Simulation summary

At the r²SCAN+SOC level, C12H20N10O6Zn in P-1, No. 2 shows a spin splitting of the valence band of 0.00 meV, a k-linear spin-splitting coefficient of the valence band of 0.00 eV Å, an energy separation of the spin-split conduction bands of 0.00 meV and a spin-splitting parameter α of the conduction band of 0.00 eV Å.
According to r²SCAN+SOC, NaAcMo2O8 in I-4, No. 82 has a spin splitting of the valence band of 0.00 meV and an energy separation of the spin-split conduction bands of 1 meV.